Calculated properties

pristine (0001) surface of hexagonal La2O3, ordered monolayer of the sulfonic acid C8H18O3S (R-SO3H → RSO3* + H*, R = octyl, H* on a surface anion); optB88-vdW on rev-vdW-DF2 geometries (remark: this kind of calculation missed its lab check; at one density or more, includes a rearrangement of the surface); surface density that minimises the energy per adsorbed molecule (2.99, 3.74 and 4.99 compared) 3.74 molecules/nm²
theta-Al2O3, pair made of Si incorporated on the Al sublattice and a vacant O site (Si_Al–Va_O), q = +1, 3-coordinate O site, point group C1; RPBE at r2SCAN's lattice; average Si–O bond length over 3 bonds to the defect Si 1.708 Å
CoCl2(10-14) with an extra CoCl2 formula unit, reaction Co(NMe3)2* + 2 Cl* → CoCl2(NMe3)2(g) at the added Co atom (originally bonded to 4 Cl), 1.49 nm^2 surface supercell; ωB97M-V//r2SCAN+rVV10 (remark: not checked against measurements); desorption energy (E_des) of the etch product 1.51 eV
GaN(0001) surface with 3/4 ML NH2 and 1/4 ML NH3 atop Ga, after substitution of Cl for 1.0 NH2 per nm², reaction NH2(surface) + HCl(g) → Cl(surface) + NH3(g), 1.05 nm^2 surface supercell; rev-vdW-DF2//r2SCAN+rVV10 (remark: not checked against measurements; the polar slab has an unscreened field); coverage-averaged reaction energy, 0 → this coverage -1.29 eV